HSE03 predicts that a neutral He interstitial in KAgHfF6 (P312) (27-atom cell) has a calculated widest band gap in the vicinity of the Fermi level of 5.100 eV and a calculated highest occupied to lowest unoccupied eigenvalue gap of 5.100 eV.

hybrid DFT (HSE06) predicts that the neutral Se vacancy (VSe) (next to 2 Cd, 1 Hg and 1 Zn) in CdHgZn2Se4 (Pm) (32-atom supercell) has a calculated widest band gap in the vicinity of the Fermi level of 1.945 eV and a calculated highest occupied to lowest unoccupied eigenvalue gap of 1.945 eV.

DFT (r2SCAN) predicts that Mn incorporated on the Li sublattice (MnLi) in Rb2LiAs (Cmcm) (sublattice concentration 1/8) has a calculated widest band gap in the vicinity of the Fermi level of 0.365 eV and a calculated highest occupied to lowest unoccupied eigenvalue gap of 0.228 eV.

hybrid DFT (HSE06) gives Mg3NiO4 (Pm-3m) a calculated widest band gap in the vicinity of the Fermi level of 5.093 eV, a calculated highest occupied to lowest unoccupied eigenvalue gap of 5.093 eV and a maximum site-projected spin moment of 1.685 μB.